Computed values

Sr2Al3GaSe8 (Pm), on the lattice of Ba2Al3GaSe8 | HSE06 | mean nearest-neighbor separation 2.544 Å | mean distance between the strontium site and the 8 closest atoms 3.397 Å